DFT results

With r2SCAN+rVV10 and r2SCAN, we obtain for ordered SnSe1.5S0.5 (P-1) an average energy of the polar longitudinal-optic modes of 28 meV.
Calculations on NaZn4As3 (R-3m) with r²SCAN yield an average energy of the polar longitudinal-optic modes of 18 meV.
With r²SCAN, we obtain for Bi3ScO6 (P2_1/c) an average energy of the polar longitudinal-optic modes of 47 meV.
Calculations on spinel Y2CdSe4 with r2SCAN+rVV10 and r2SCAN yield an average energy of the polar longitudinal-optic modes of 26 meV.
Calculations on CdZnSeS (P3m1) with r²SCAN yield an average energy of the polar longitudinal-optic modes of 33 meV.
Calculations on Ca3Te2S (P-3m1) with r2SCAN+rVV10 and r2SCAN yield an average energy of the polar longitudinal-optic modes of 33 meV.
Calculations on Li2AgSb (F-43m) with r²SCAN yield an average energy of the polar longitudinal-optic modes of 27 meV.
Calculations on tin selenohypodiphosphate (P2_1/c) with r2SCAN+rVV10 and r2SCAN yield an average energy of the polar longitudinal-optic modes of 15 meV.
With r²SCAN, we obtain for SrZn(SeO3)2 (P21/c) an average energy of the polar longitudinal-optic modes of 44 meV.
Calculations on ZrRhAs (F-43m) with r²SCAN yield an average energy of the polar longitudinal-optic modes of 32 meV.
With r²SCAN, we obtain for La2ScTaO7 (Imma) an average energy of the polar longitudinal-optic modes of 69 meV.
Calculations on LaYS2F2 (P4mm) with r²SCAN yield an average energy of the polar longitudinal-optic modes of 43 meV.
Calculations on SiSeS (Ima2) with r2SCAN+rVV10 and r2SCAN yield an average energy of the polar longitudinal-optic modes of 59 meV.
With r2SCAN+rVV10 and r2SCAN, we obtain for Ba2ZnSb2 (Ibam) an average energy of the polar longitudinal-optic modes of 17 meV.
With r2SCAN+rVV10 and r2SCAN, we obtain for CdZnTe2 (R3m) an average energy of the polar longitudinal-optic modes of 22 meV.
With r2SCAN+rVV10 and r2SCAN, we obtain for MgZnTeSe (R3m) an average energy of the polar longitudinal-optic modes of 33 meV.
Calculations on SrSiN2 (P21/c) with r²SCAN yield an average energy of the polar longitudinal-optic modes of 54 meV.
Calculations on CaMg4S5 (C2/m) with r²SCAN yield an average energy of the polar longitudinal-optic modes of 47 meV.
With r²SCAN, we obtain for Sr2InSbO6 (P2_1/c) an average energy of the polar longitudinal-optic modes of 59 meV.
With r2SCAN+rVV10 and r2SCAN, we obtain for ordered Mg0.5Zn0.5Se (Pnma) an average energy of the polar longitudinal-optic modes of 33 meV.
Calculations on indium vanadate-V with r²SCAN yield an average energy of the polar longitudinal-optic modes of 64 meV.
With r2SCAN+rVV10 and r2SCAN, we obtain for BaY2Te4 (Pnma) an average energy of the polar longitudinal-optic modes of 21 meV.
With r²SCAN, we obtain for CaLa2S4 (I-42d) an average energy of the polar longitudinal-optic modes of 36 meV.
With r²SCAN, we obtain for Cu2ScInO4 (P-3m1) an average energy of the polar longitudinal-optic modes of 62 meV.